First-principles data

DFT-r2SCAN gives the (11-21) surface of NaSrAs (space group P-62m) (remark: may be polar) a γ_surf of 0.68 J/m2.
r²SCAN+rVV10 predicts that the (110) surface of tetragonal Ta₈Ru (space group I4/mmm, no. 139) has a γ_surf of 2.92 J/m2.
r²SCAN+rVV10 predicts that the (001) surface of monoclinic ordered CsTe₀.₅Se₁.₅ (space group P2₁/c, no. 14) has a γ_surf of 0.16 J/m2.
DFT-r2SCAN predicts that the (311̄) surface of monoclinic LiCaZn (space group C2/m, no. 12) has a γ_surf of 0.62 J/m2.
DFT-r2SCAN predicts that the (10-10) surface of CaCd4O5 (space group P-6m2) has a γ_surf of 0.84 J/m2.
DFT-r2SCAN gives the (221) surface of cubic Fe₁₃Ge₃ (space group Pm3̄m, no. 221) a γ_surf of 2.11 J/m2.
DFT-r2SCAN predicts that the (101) surface of GeO2 (space group I-42d) (remark: may be polar) has a γ_surf of 2.05 J/m2.
r²SCAN+rVV10 predicts that the (101) surface of tetragonal Cu₃GaTe₄ (space group I4̄2m, no. 121) has a γ_surf of 0.59 J/m2.
DFT-r2SCAN predicts that the (310) surface of cubic Sr₃Ni₄In₄ (space group I4̄3m, no. 217) (NSP calculation) has a γ_surf of 0.95 J/m2.
DFT-r2SCAN gives the (001) surface of tetragonal Ti₄NbGe₃ (space group I4/mcm, no. 140) a γ_surf of 1.83 J/m2.
DFT-r2SCAN gives the (103) surface of orthorhombic MgFeCo (space group Imma, no. 74) a γ_surf of 1.78 J/m2.
DFT-r2SCAN predicts that the (11-23) surface of C14 TiZn2 (space group P63/mmc) has a γ_surf of 1.84 J/m2.